DFT results

BaNi3Ga2 (P-1) was studied in SevenNet-l3i5 (machine-learned potential) (remark: doubtful), where its bulk elastic modulus equals 46 GPa.